First-principles data

* single adsorbed tungsten atom on (111)-oriented iridium strained 3% in biaxial tension: r²SCAN+rVV10 (remark: not checked against measurements; the program warned about an electronic state) adatom migration barrier for hopping in the most favorable direction 0.699 eV